DFT results

With r²SCAN+rVV10, we obtain for Ba- and W-codoped o-HfO2 (Pca2₁), Ba at 3.12% and W at 3.12% of the cation sublattice (relaxed lattice parameters and positions (zero stress), one Hf30BaWO64 SQS, no configurational averaging) an average dynamical charge of Ba, Born (transverse) of 2.94 e, an average dynamical charge of Hf, Born (transverse) of 5.22 e, an average dynamical charge of W, Born (transverse) of 6.64 e and an average dynamical charge of O, Born (transverse) of -2.60 e.